Formula, Space group, System, Functional, Result
MoAl8, I4/mmm, -, TASK, density of states within about 0.2 eV of the Fermi level 0.429 states/eV per atom
CsMg2Pb2As3, Pmmm, in the CsMg2Cd2As3 lattice, TASK, density of states within about 0.2 eV of the Fermi level 0.113 states/eV per atom
Cu6AlGe, P4/mmm, -, HSE, density of states within about 0.2 eV of the Fermi level 0.191 states/eV per atom
Zr3In2Ga, P4/mmm, uniaxially strained by -2.25% along [100], GGA-PBEsol, "density of states within about 0.2 eV of the Fermi level 0.761 states/eV per atom; energy relative to the unstrained cell 4.777 meV/atom; uniaxial stress, positive in tension -2.927 GPa"
SnS, P63/mmc, -, HSE, density of states within about 0.2 eV of the Fermi level 0.136 states/eV per atom
Sn2Te3, R-3m, "+3.6% (0001) biaxial strain, out-of-plane dimension fixed", TM, density of states within about 0.2 eV of the Fermi level 0.597 states/eV per atom
V5Se2, I4/mmm, -, HSE12, density of states within about 0.2 eV of the Fermi level 0.561 states/eV per atom
ordered ZrTe0.5Se0.5, P-6m2, -, HSE, density of states within about 0.2 eV of the Fermi level 0.263 states/eV per atom; mean Fermi velocity 4.606 10⁵ m/s